1. amorphous Al₂O₃ surface with an OH density of 7.2 nm⁻², reaction [C6H5N]H* + Mo(NtBu)2(NMe2)2 → [C6H5N]Mo(NtBu)2(NMe2)* + HNMe2 (Mo(NtBu)2(NMe2)2 = bis(tert-butylimido)bis(dimethylamido)molybdenum) at a full inhibitor layer of aniline (bound by aniline + OH* → C6H6N* + H2O; 4.5 per nm²), less one molecule per cell,, lateral cell area: 1.11 nm²: r²SCAN+rVV10 (remark: not checked against measurements; one patch of a glass that a learned potential made; the slab has a lower form) TS energy relative to separated reactants 1.78 eV, adsorbed-product state energy with respect to the isolated reactants 1.42 eV, energy of the separated products relative to the separated reactants 1.25 eV